## α-cristobalite SiO2(101) with 4.9 single silanols per nm², reaction O-H* + SnMe(NMe2)3 → O-SnMe(NMe2)2* + HNMe2 (first ligand exchange), 1.63 nm² cell
rev-vdW-DF2//r2SCAN+rVV10 results
remark: not checked against measurements
reactant E_ad (negative for exothermic adsorption): -1.33 eV
reaction energy with reactants and products at infinite separation: -1.34 eV
E_rxn at the preferred site among those considered (non-interacting reactants to non-interacting products): -1.39 eV
reaction energy from isolated reactants to adsorbed products (before desorption): -1.86 eV
energy required to desorb the gaseous product: 0.52 eV

## hydrogen-passivated (2×1) reconstruction of the silicon (001) surface, outside the reaction site, reaction Ga(CH3)3(g) → Ga(CH3)2* + CH3* (dissociative adsorption) at neighbouring atoms of two dimers in one row (bare Si and bare Si), cell cross-section 2.36 nm² parallel to the surface
HSE06-D3(BJ)//r2SCAN+rVV10 results
remark: not checked against measurements
pre-reaction adsorption energy, negative when bound: -0.82 eV
E(product) − E(separated reactants): -3.16 eV